With PBEsol, we obtain for the (110) intermetallic VWSn surface [I4/mmm] (t_film = 4.5 Å) a net spin moment of 0.27 Bohr magnetons per atom.
With HSE03, we obtain for the (010) surface of EuCl2 [Pnma] (8.8 Å film) a net spin moment of 2.33 Bohr magnetons per atom.
Calculations on a (110)-oriented slab of intermetallic Mn2Fe3Co2 (thickness ≈ 11 Å, indices referred to the ordered cell, Ni substituted for the outermost Co) with HSE06 yield a net spin moment of 2.54 Bohr magnetons per atom.
Calculations on intermetallic TaFe2Pt [I-4m2] with HSE06 yield a net spin moment of 1.13 Bohr magnetons per atom.
With r2SCAN, we obtain for the (010) intermetallic Mn2Pt6Ni surface [Fmmm] (t_film = 11.3 Å) (remark: not the ground state) a net spin moment of 1.16 Bohr magnetons per atom.
Calculations on CuS2C2O6F6 [P-1] with rVV10 yield a net spin moment of 0.06 Bohr magnetons per atom.
With r2SCAN, we obtain for the (001) intermetallic Cr2Rh5 surface [C2/c] (t_film = 6.7 Å) (remark: doubtful) a net spin moment of 0.46 Bohr magnetons per atom.
Calculations on the (0001) intermetallic MnFe3 surface [P63/mmc] (t_film = 7.8 Å) with PBEsol (remark: doubtful) yield a net spin moment of 0.33 Bohr magnetons per atom.
With HSE06, we obtain for the (110) surface of VWGe4 (vanadium tungsten germanide) [P4/mmm] (t_film = 9.3 Å) a net spin moment of 0.36 Bohr magnetons per atom.
Calculations on VTaO4 (vanadium tantalum oxide) [P21/c] with HSE06 yield a net spin moment of 0.33 Bohr magnetons per atom.
Calculations on the (11-20) surface of SrCoNi2 [R-3m] (4.0 Å film) with PBEsol yield a net spin moment of 0.69 Bohr magnetons per atom.
With PBEsol, we obtain for CaMnIrO4 (calcium manganese iridium oxide) [P2/m] a net spin moment of 0.57 Bohr magnetons per atom.
With PBEsol, we obtain for HfMn5O6 (hafnium manganese oxide) [P-6] (remark: not the ground state) a net spin moment of 1.63 Bohr magnetons per atom.
Calculations on the (100) RuRb2Cl5Br surface [I4mm] (t_film = 14.1 Å) with HSE06 yield a net spin moment of 0.22 Bohr magnetons per atom.
Calculations on a (001)-oriented slab of HfCrP (hafnium chromium phosphide) (≈8 Å thick, Hf → Nb substitution at the outermost Hf sites) with PBEsol (remark: doubtful) yield a net spin moment of 0.07 Bohr magnetons per atom.
With PBEsol, we obtain for the (110) surface of Fe5Co4Pd [P4/m] (9.0 Å film) a net spin moment of 2.17 Bohr magnetons per atom.